Simulation summary

r2SCAN+rVV10 predicts that a shorted parallel-plate capacitor made of (0001)-oriented WZ Al$_{0.67}$Sc$_{0.33}$N and (111)-oriented, nitrogen-terminated NbN electrodes (8 cation layers thick, ordered alloy with zigzag minority-cation chains, rock-salt NbN strained to match the film, abrupt single-domain model, interface with the polarization pointing toward it) (remark: not checked against measurements; the electrode is strained by up to 5.0%; an electrode reconstructed) has an areal density of contacts from the film's Al to the electrode's Nb of 3.6 per nm², a shortest length of contacts from the film's Al to the electrode's Nb of 3.29 Å, a mean length of contacts from the film's Al to the electrode's Nb of 3.29 Å, an areal density of contacts from the film's Sc to the electrode's Nb of 10.9 per nm², a shortest length of contacts from the film's Sc to the electrode's Nb of 3.47 Å and a mean length of contacts from the film's Sc to the electrode's Nb of 3.63 Å.